Computed values

Within r2SCAN meta-GGA, a (3 1 1) slab of Mn2Fe3 [C2/c] is found to have a γ_surf of 1.8 J/m2.